DFT results

Crystal; Symmetry; System; Functional; Remark; Result
vacant O site in amorphous In–Zn oxide (In:Zn = 5:1); -; -; DD-PBE0 + transition-state theory with r2SCAN prefactors; "a learned potential made the glass; not checked against measurements"; standard deviation over samples of the activation energy of the defect's diffusivity (charge +2, 100 to 400 °C) 0.19 eV
gas-phase reaction Ir(hfac)(CO)2 → Ir(hfac)(CO) + CO; -; hfac: hexafluoroacetylacetonate; a collision-limit estimate on PBE0-D3(BJ) with Lindemann falloff; not checked against measurements; log10 of an upper bound on the rate constant in s⁻¹ (300 °C, in 100 Pa of N2) -9.0
amorphous TaN with one Ta atom replaced by Ag; -; mean of the per-site values; r2SCAN; a learned potential made the glass; "Bader charge of Ag 0.20 e; Bader volume of Ag 15.8 Å³; magnetic moment of Ag 0.0 μB; distance from Ag to its nearest atom 2.25 Å"
[Zr(C₂H₅O₇P₂)(OH)(H₂O)₄] in aqueous solution; -; "dodecahedral, singlet, ligand bound by 3 phosphoryl O, protonated at alcohol O and phosphoryl O; ligand, in any protonation state: 1-hydroxyethane-1,1-diphosphonate"; ωB97M-V/SMD//B3LYP-D4 with 12 explicit outer waters; -; total intrinsic atomic orbital charge on the outer waters 0.04 e
the reaction C2H2* → 2 CH* on Rh(111) precovered with 15.9 Zn per nm²; -; 1.01 nm² cell; optB88-vdW//rev-vdW-DF2; "the same calculation in rev-vdW-DF2 missed its lab check on clean surfaces' barriers; the saddle has no imaginary mode on a rigid slab; the clean surface's value is doubtful"; energy of the transition state less that on the clean surface, both relative to the gas 3.70 eV
bare W(110); -; "reaction Mo(MeCp)(CO)2(NO) → Mo(MeCp)(CO)(NO)* + CO* (Mo(MeCp)(CO)2(NO) = dicarbonyl(methylcyclopentadienyl)(nitrosyl)molybdenum) at a full inhibitor layer of acetylacetone (enol) (bound by Hacac → C5H7O2* + ½ H2; 2.7 per nm²), 1.48 nm² cell, gas at 10 Pa"; transition-state theory on optB88-vdW//r2SCAN+rVV10; "not checked against measurements; from a constrained structure, not a true saddle; the top may be a constrained point on the way into the layer; with estimated vibrations"; log10 of the rate constant of the reaction from the adsorbed state in s⁻¹ (250 °C) -13.5
[010]-axis (301) symmetric tilt GB in rutile-structured SnO₂; -; -; PBEsol; from thin grains and few k-points, so it can be tenths of an eV off; "highest occupied level relative to the bulk valence band maximum -0.05 eV; lowest empty level relative to the bulk conduction band minimum 0.04 eV"
quartz (silica); P3₂21; P_{Si}-Fᵢ, charge +1, spin 1/2, about C1 symmetry, nucleus: O with 2 Si at 1.60 to 1.63 Å, 2.41 Å from the atom with the most spin; HSE06; HSE06, which gave the structure, may spread the hole too far; "principal ¹⁷O hyperfine value (smallest in size) -2.16 MHz; principal ¹⁷O hyperfine value (middle in size) -2.59 MHz; principal ¹⁷O hyperfine value (largest in size) -11.4 MHz; core-polarization part of the isotropic ¹⁷O hyperfine coupling 2.04 MHz"
bare Co(0001); -; "surface Co atom (bonded to H and 9 Co; level with the adsorbate-free surface's top heavy atom; one of 4 alike) beside reacted SiH2Cl2 (split into Cl2Si (on Co) and 2 × H (on Co)), coverage 1.19 per nm²"; PBEsol ΔSCF on r2SCAN+rVV10 geometries; "its lab check passed, but had no case like this; its calibration, in a metal, may not carry over; other products may be lower; about the mean of a spin-split line"; core-level Co 2p3/2 binding energy (from the Fermi level, calibrated to one measured line) 778.20 eV
gas-phase dissociation Cu(OH)(dmap) → Cu(dmap) + OH; -; dmap: 1-dimethylamino-2-propoxo; PBE0-D3(BJ)//ωB97X-D3(BJ); not checked against measurements; bond dissociation energy at 0 K 3.38 eV
amorphous Si₃N₄ with 4.3 NH₂ and 4.3 NH per 100 Å² of surface; -; "reaction [C4H7O2]* + Ru(EtCp)2 → EtCp* + [C4H7O2]Ru(EtCp) (Ru(EtCp)2 = bis(ethylcyclopentadienyl)ruthenium) at a full inhibitor layer of butanoic acid (bound by nPrCOOH + NH2* → C4H7O2* + NH3; 4.3 per nm²), surface cell area 1.16 nm²"; HSE06-D3(BJ)//r2SCAN+rVV10; "not checked against measurements; from a constrained structure, not a true saddle; its edge-sharing tetrahedra may be unusually reactive; one patch of a glass that a learned potential made; the slab has a lower form"; "transition-state energy (relative to the separated reactants) 7.86 eV; activation barrier (from the adsorbed state) 8.68 eV"
HfO₂:Y,Nb (6.25 and 6.25 cat%, respectively) in the monoclinic P21/c phase; -; epitaxial constraint: polar phase (001), biaxial strain 0%, orientation of lowest energy for this phase, 1 SQS, Hf₂₈Y₂Nb₂O₆₄; r2SCAN+rVV10; -; "density 9.689 g/cm³; effective polar phonon frequency 341 cm-1"
bare Ru(0001) slab; -; "reaction Ru(EtCp)2 → C14H17Ru* + H* (by C-H scission; Ru(EtCp)2 = bis(ethylcyclopentadienyl)ruthenium) at a full inhibitor layer of pyridine (bound by pyridine → pyridine*; 2.5 per nm²), surface cell area 1.57 nm²"; r2SCAN+rVV10; "other bonds change too; the inhibitors move aside, over an unknown barrier"; "Bader charge of the reacting C atom at the transition state -0.29 e; Bader charge of the reacting H atom at the transition state 0.00 e"
amorphous indium gallium zinc oxide with an atomic ratio of In:Ga:Zn = 2:1:1; -; O atom (bonded to 2 In and 2 Zn at 1.99 to 2.17 Å), defect-free quenched configuration #5; HSE06 on r2SCAN geometries; "such values missed their lab check; a learned potential made the glass"; quadrupole coupling C_Q of ¹⁷O 2.31 MHz
LiNbO3-type lithium tantalate; -; Znᵢ; r2SCAN with HSE06 band edges; "a lower state may be missing; a further charge may be stable"; lowest stable charge 0.00 e
Al-terminated Al₃Ta(110) slab with Pt substituted at one Al site 1.1 Å below the surface; -; -; rev-vdW-DF2; -; "height of Pt above the clean surface's top atoms -0.98 Å; displacement of Pt from the lattice site 0.07 Å; distance from Pt to the nearest Al 2.61 Å; distance from Pt to the nearest Ta 2.84 Å; Bader charge of Pt -2.31 e; largest displacement of a host atom 0.11 Å"
thermal ALD of Mo on Mo(110) from Mo(CH2CHCH2)4, then O3; -; doses: 10 Pa for 2 s then 100 Pa for 10 s, with 5 s purges; a mean-field microkinetic model on RPBE//rev-vdW-DF2 (worse than guessing on published processes); "this model missed its lab check; the precursor already loosens a ligand as it lands; the model has no sink for the precursor's carbon, so any that stays limits growth; no sign that the precursor is stable; saturation is unsure, as dense layers rebuild the surface"; highest temperature of the ALD window (scanned from 50 to 400 °C) 400 °C
Si-O bond hydrolysis (Hf silicate cluster: Si(OH)₃-OHf(OH)₃, acid: H₃O⁺, solvent: water); -; with 3 extra explicit water molecules and 1 M etchant, via an associative route; ωB97M-V/SMD//B3LYP-D4; "this method missed its lab check; the change with temperature is unreliable; the metal has fewer neighbors than in many solids, so may react far more easily than its film; the metal may hold too few waters; forms with a further bridge, which can be much lower, were left out"; "Gibbs energy barrier at 80 °C (largest rise from the reactants or any minimum reached first) 76.2 kJ/mol; log10 of the Eyring rate per bond in s⁻¹ (80 °C, 1 mol/L of etchant) 1.6; Gibbs energy barrier at 160 °C (largest rise from the reactants or any minimum reached first) 78.0 kJ/mol; log10 of the Eyring rate per bond in s⁻¹ (160 °C, 1 mol/L of etchant) 3.6"
stack of α-In2Se3-type In2S3 (fourfold side down), α-In2Se3-type In2S3 (fourfold side up) and α-In2Se3-type In2S3 (fourfold side down) (bottom to top) in AbBcA BcAaB AbBcA stacking; -; sites labeled bottom to top, uppercase for anions and lowercase for cations; LDA; "not checked against measurements; the LDA lacks long-range dispersion"; interlayer binding energy (per interface) 9.79 meV/Å²
zincite (zinc oxide); -; V_{O}-Hᵢ, overall spin moment 1 μB when the defect charge is +2, 0 μB when it is +1, metastable arrangement when it is +1; r2SCAN; "one charge is never the lowest (negative U); the pair isn't bound at some charges; one charge would lose its carrier to a band; such barriers missed their lab check, and real ones can be far lower"; "classical capture barrier from the configuration-coordinate curves (electron capture at charge +2) 0.04 eV; classical capture barrier from the configuration-coordinate curves (hole capture at charge +1) 0.28 eV"
non-crystalline In₂O₃; -; "O atom (bonded to 4 In; 3.49 Å from the defect) at interstitial H (charge -1; as a hydroxyl; nearest metals In at 2.3 Å, In at 2.6 Å, In at 2.7 Å, In at 2.8 Å and In at 3.0 Å)"; r2SCAN; "such values missed their lab check; a learned potential made the glass; it may ionize in a larger cell; metals trap two of the electrons, and in HSE06 such forms are almost never as stable as charge +1; includes a lasting rearrangement of the glass"; "quadrupole coupling C_Q of ¹⁷O 1.79 MHz; field-gradient asymmetry η 0.49"
AlN (wurtzite), B content 16.7% of cation sites; -; (0001) thin film, in-plane biaxial strain -2%, one Al₄₀B₈N₄₈ quasirandom supercell, homogeneous ferroelectric switching along the path through the planar h-BN-like configuration; PBEsol; not checked against measurements; "switching barrier 433.9 meV per formula unit; energy of the reversed state relative to the start, with the dopants left in place 1.0 meV per formula unit"
H interstitial near the m-HfO₂(001)/a-SiO₂ interface; -; 1.5 Å inside a-SiO₂ from interface 1, coordinated by 1 O (q = +1) or 1 Si (q = -1); HISS; "one site in one model; shallow levels aren't counted"; "stable charge with the Fermi level at the VBM of monoclinic HfO2 1 e; stable charge with the Fermi level at the CBM of monoclinic HfO2 -1 e"
Rh₂Si; Pnma; jump of one host Si atom into a neighboring Si vacancy, hop length 3.5 Å, hop vector (0.45, -0.5, 0.21) in units of the lattice vectors a, b, c; PBEsol; not checked against measurements; energy barrier 3.19 eV
SiI₃N(C(CH₃)(NCH(CH₃)₂))(CH(CH₃)₂)* → iPr-amd* + SiI₃* on the Ni-terminated δ-Ni₂Si(100) surface (axes b < a < c); -; iPr-amd: N,N'-diisopropylacetamidinate; harmonic transition-state theory on RPBE//rev-vdW-DF2; "the path may rise further; only an estimate, as no saddle converged; further bonds break past the saddle"; "log10 of the backward rate constant in s⁻¹ (300 °C, per site at unit coverages) -6.9; log10 of the reaction probability per collision from the gas (300 °C) -13.5"
the reaction SiCl2I2* → SiClI2* + Cl* on Si-terminated CoSi2(111); -; -; optB88-vdW//rev-vdW-DF2; the same calculation in rev-vdW-DF2 missed its lab check; "activation barrier from the adsorbed reactant 0.98 eV; energy of the transition state relative to the gas-phase reactant 0.27 eV"
amorphous InGaZnO4 (cooled at 270 K/ps); -; In atom (bonded to 5 O at 2.05 to 2.34 Å), defect-free, quenched sample 5; r2SCAN with semicore states; "such values missed their lab check, which had only other elements; a learned potential made the glass"; quadrupole coupling C_Q of ¹¹⁵In 189 MHz
Ir(111) (clean surface); -; reacted HfI4 (split into HfI3 (on Ir) and I (on Ir)), 0.98 nm⁻² coverage; r2SCAN on r2SCAN+rVV10 geometries; other products may be lower; work function with the adsorbate 4.51 eV
amorphous TiSi2O6; -; reaction Ti-O + H2O → Ti-OH + H-O of one molecule with one Ti-O bond, at one 2.18 Å bond picked for a low transition state and for a low product, with the attacked Ti bonded to 6 O, and the leaving O to 3 Ti at angles of 92° and 98° to the bond; r2SCAN+rVV10; "this method missed its lab check on reaction energies; a learned potential made the glass; other bonds change too; the search is unsure in glasses with a metal"; reaction energy (from the free gas and the empty glass, negative if favourable) -1.66 eV
gaseous AlMe2F; -; name: fluorodimethylaluminium; ωB97M-V//ωB97X-D3(BJ); -; change in the cation's energy on relaxing from the neutral's geometry -0.60 eV
an interstitial H2 molecule in amorphous Ga-Zn oxide (Ga:Zn = 1:1); -; mean over sites beside voids; HSE06; "a learned potential made the glass; not checked against measurements"; "lowest single-hop barrier (charge 0, from H2 to one H on metal and a hydroxyl) 0.65 eV; lowest single-hop barrier (charge 0, H2 moves to another place) 0.75 eV"
monoclinic ZrO2; P21/c; Re on Zr's site, net spin 0 μB at charge -3 and 1 μB at charge -4, in a metastable form at charge -3; r2SCAN; "one charge is never the lowest (negative U); a lower electronic state was found; the host also self-traps holes; such barriers missed their lab check, and real ones can be far lower"; Marcus capture barrier (hole capture at charge -4) 1.67 eV